Calculated properties

## fivefold-coordinated site on GaF3(01-12), reaction Ga* + 3 F* + 2 H2O(g) → Ga vacancy + GaF(OH)2(g) + 2 HF(g) at a top Ga atom (originally bonded to 5 F), 2.01 nm^2 surface supercell
r2SCAN+rVV10 results
remark: this method missed its lab check on which materials etch
overall reaction energy per atom removed: 5.14 eV